Computed values

crystal & space group & system & method & density of states N(E) averaged over approximately E$_{F}$ ± 0.4 eV [states/eV per atom] \\
\hline
Ti5Sn2 & C2/m & Nb substituting for Ti (site 1 of 3), 1 in 20 & DFT-HSE06 & 0.680 \\